compound & space group & functional & theoretical E$_{gap}$ [eV] \\
\hline
1T-SiTe2 & P-3m1 & hybrid DFT (HSE06) & 0.00 \\
Ag$_{3}$PuF$_{8}$ & C2/m & hybrid DFT (HSE06) & 0.00 \\